DFT results

Task: estimate the DFT (r2SCAN) result for an O atom (bonded to 1 In and 2 Ga at 1.81 to 2.09 Å) in InGaZnO4 with an amorphous structure (quenched sample no. 5, free of defects) (remark: such values missed their lab check; a learned potential made the glass).
Answer: quadrupole coupling C_Q of ¹⁷O 5.40 MHz and field-gradient asymmetry η 0.58